Calculated properties

Within HSE06 on r2SCAN geometries, an O atom (bonded to 1 Ga and 2 Zn; 3.34 Å from the defect) at an O vacancy (charge +2; the missing O was bonded to 4 Zn; nearest metals Zn at 2.3 Å, Zn at 2.5 Å, Zn at 2.7 Å, Zn at 2.7 Å and Ga at 3.3 Å) in amorphous oxide of Ga and Zn in the atomic ratio 1:1 (remark: such values missed their lab check; a learned potential made the glass) is found to have a ¹⁷O quadrupolar coupling constant C_Q of 5.68 MHz.

A Rh_i center in β-Si3N4 (space group P63/m) (charge +2, spin 1/2, about Ci symmetry, nucleus: Rh with 6 N at 2.29 to 2.49 Å, part of the defect and with the most spin) was studied in DD-PBE0 on HSE06 geometries (remark: transition-metal guests' couplings missed their lab check; the orbital term is left out, and may be large), where its Fermi contact hyperfine coupling of ¹⁰³Rh equals 47.6 MHz and its anisotropic ¹⁰³Rh hyperfine constant b (A∥ = a + 2b) equals -20.5 MHz.

Within r2SCAN on HSE06 geometries, the (Zr_Si–S_O) defect complex in low quartz (SiO2) (charge state -1, total spin 1/2, approximate point group C1) is found to have a net spin magnetization summed over all O sites of 0.25 electrons, a net spin magnetization summed over all S sites of 0.06 electrons, a net spin magnetization summed over all Si sites of 0.07 electrons and a net spin magnetization summed over all Zr sites of 0.62 electrons.

Within DFT (r2SCAN), Li on Ga's site next to Mn on Ga's site in wurtzite GaN (space group P63mc) (charge -2, Cs symmetry, local vibrational mode: the 3rd highest of 8, in a phonon gap) (remark: its lab check passed, but had no case like this) is found to have a harm. freq. of 514 cm^-1.

Be on B's site next to C on N's site in BN (space group F-43m) (in its lowest form at each charge) was studied in DFT (r2SCAN) (remark: the pair may not be bound; not checked against measurements), where its (1-/2-) CTL above the VBM equals 2.72 eV, its pressure dependence of the (-1/-2) level above EV, d(ET − EV)/dP equals 4 meV/GPa and its pressure coefficient of the depth of the (-1/-2) charge transition level below the conduction band edge equals -1 meV/GPa.

An O atom (bonded to 1 In and 3 Zn; 2.36 Å from the defect) at interstitial H (charge -1; as H on metal; nearest metals Zn at 1.6 Å, Zn at 1.9 Å, In at 2.2 Å, Zn at 3.0 Å and Zn at 3.1 Å) in amorphous oxide of In and Zn in the atomic ratio 1:3 was studied in LAK on r2SCAN geometries (remark: such values missed their lab check; a learned potential made the glass; usually not the lowest form at this charge), where its ¹⁷O quadrupolar coupling constant C_Q equals 2.58 MHz.

B in place of one Ni atom 1.4 Å below the Al-terminated NiAl(100) surface (B relaxes off the site) was studied in rev-vdW-DF2, where its B z-coordinate relative to the top atoms of the clean slab (positive towards vacuum) equals 0.81 angstrom, its off-site displacement of B equals 2.17 angstrom, its shortest B–Al distance equals 2.11 angstrom, its net Bader charge of B equals -2.62 e and its largest host-lattice atomic displacement u_max equals 0.20 angstrom.

Within binary-encounter-Bethe (BEB) theory on G0W0 levels//ωB97X-D3(BJ), gaseous AsH2(NEt2) (name: (diethylamino)arsine) (remark: not checked against measurements) is found to have a total ionisation cross section σ_ion for 10 eV electrons of 0.282 Å², a total ionisation cross section σ_ion for 12 eV electrons of 1.00 Å², a total ionisation cross section σ_ion for 15 eV electrons of 3.11 Å², a total ionisation cross section σ_ion for 20 eV electrons of 7.50 Å², a total ionisation cross section σ_ion for 30 eV electrons of 13.7 Å² and a total ionisation cross section σ_ion for 50 eV electrons of 18.5 Å².

Within RPBE ΔSCF on r2SCAN+rVV10 geometries, an N atom (in C4H12N2Ti; bonded to 2 C and Ti) of the adsorbed product of the step Ti(NMe2)3* → Ti(NMe2)2* + NMe2* (earlier: Ti(NMe2)4 dissociates at its bond to NMe2) on uncovered (111) face of iridium (surface coverage 0.98 nm⁻²) (remark: its lab check passed, but had no case like this; the product may have lower forms) is found to have a N 1s core-level binding energy relative to EF (calibrated against one experimental peak) of 397.64 eV.

Within r2SCAN ΔSCF on r2SCAN+rVV10 geometries, a Cl atom (bonded to Al, and to Zr of the surface) of intact adsorbed AlMe2Cl on bare monoclinic ZrO2(-111) (coverage 0.75 per nm²) (remark: its lab check passed, but had no case like this) is found to have a Cl 2p3/2 binding energy (referenced to the vacuum level of the adsorbate-free surface, calibrated to one measured line) of 204.09 eV.

Within HSE06 + transition-state theory with r2SCAN prefactors, interstitial H in amorphous In-Ga-Zn-O with an In:Ga:Zn atomic ratio of 1:1:4 (mean over samples) (remark: a learned potential made the glass; the activation energy is too high, to judge by measurements) is found to have a log10 D (cm²/s) at 100 °C, q = +1 of -16.3 and a log10 D (cm²/s) at 200 °C, q = +1 of -13.1.

A Ta_Bi center in paraguanajuatite (Bi2Se3) was studied in r2SCAN+rVV10, where its QTAIM charge of the Ta atom with the defect in the +2 charge state equals 1.95 e.

A C atom (bonded to 3 H and C; C-C 1.50 Å; one of 2 alike) of intact adsorbed (3-aminopropyl)triethoxysilane on uncovered (0001) face of ruthenium (surface coverage 0.63 nm⁻²) was studied in PBEsol ΔSCF on r2SCAN+rVV10 geometries (remark: not checked against measurements), where its core-level C 1s binding-energy shift (relative to C bonded to 3 H and C in gaseous APTES, after adding the adsorbate-free surface's work function) equals -0.22 eV.

Within rev-vdW-DF2, an ordered monolayer of the carboxylic acid C9H18O2 (R-COOH → RCOO* + ½ H2, R = octyl) on bare (100) surface of ZrN (molecular coverage 3.18 nm⁻², 1 per periodic cell) (remark: this kind of calculation missed its lab check; such tilts were far too large) is found to have a tilt angle of the tails relative to the surface normal of 54 deg.

splitting of Mo(CH3NCH2)* into Mo* and CH3NCH2* on Si-terminated Mo3Si(110) precovered by 17.7 Si per square nanometre (periodic surface cell of 1.35 square nanometres) was studied in rev-vdW-DF2 (remark: this method missed its lab check on clean surfaces' barriers; the barrier may be too high, as the path starts above the reactants' lowest state; the search may have missed a lower arrangement of the layer; only an estimate, as no saddle converged), where its transition-state destabilisation relative to the clean surface, both energies referenced to the gas (positive = less stable) equals -0.14 eV.

Within hybrid DFT (HSE06), the (Li_i–Pt_Si) defect complex in Si (net magnetization 1 μB (q = 0), 2 μB (q = -1)) (remark: the spin is unsure; such barriers missed their lab check, and real ones can be far lower) is found to have a classical activation energy for electron capture at charge 0, from the CC diagram of 0.04 eV, an Eb (Marcus), electron capture, q = 0 of 0.04 eV and a Marcus hole-capture barrier, q = -1 of 1.49 eV.